## AlN, germanium–zinc complex (Ge_Al–Zn_Al), charge -1, spin 1/2, about C1 symmetry, nucleus: Al with 4 N at 1.89 to 1.90 Å, 5.21 Å from the atom with the most spin
r2SCAN on HSE06 geometries results
remark: this charge is never the stable one; the isotropic part lacks core polarization
isotropic ²⁷Al hyperfine coupling a: 13.8 MHz
axial ²⁷Al hyperfine coupling b (A∥ = a + 2b): 0.48 MHz